glassy InGaZnO₄, O atom (bonded to 1 In, 1 Ga and 1 Zn; to 2 In and 1 Ga without the defect; 1.79 Å from the defect) at an O vacancy (charge +2; the missing O was bonded to 2 Ga and 1 Zn; nearest metals Zn at 1.9 Å, Ga at 2.1 Å, Ga at 2.7 Å, In at 3.6 Å and Ga at 3.8 Å) | DFT-r2SCAN (remark: such values missed their lab check; a learned potential made the glass; includes a lasting rearrangement of the glass) | quadrupole coupling C_Q of ¹⁷O: 5.67 MHz | field-gradient asymmetry η: 0.29